Simulation summary

## Ir3Ni (Pmmm), (110)-oriented surface, 6.5 Å thick
HSEsol results
electron work function: 5.44 eV

## MgPt5P (P4/mmm), substitutional Cl impurity at the P site, 1/4 substitution
r2SCAN+SOC results
DOS within ~0.4 eV of EF: 0.433 states/eV per atom

## MgZn2-type BaMg2, (10-10)-oriented surface, 11.3 Å thick
r²SCAN results
average distance from each atom to its closest neighbor: 3.314 Å
slab thickness between the outermost nuclei: 9.701 Å
minimum nearest-neighbour distance: 3.054 Å

## Si2CN4 (Pc), substitutional Nb impurity at the Si site, 1/8 substitution
optB86b-vdW results
total magnetization of the cell: 0.999 Bohr magnetons
maximum spin magnetic moment on a single atom: 0.751 Bohr magnetons